First-principles data

compound & theory & remark & result \\
\hline
Re monomer on Au(111) & RPBE & the same calculation in r2SCAN+rVV10 missed its lab check on barriers & lowest hopping diffusion barrier 0.103 eV; surface exchange barrier 0.184 eV \\
Al/Ir(111) (single adatom, 1.5% biaxial compression) & RPBE & not checked against measurements & lowest hopping diffusion barrier 0.186 eV \\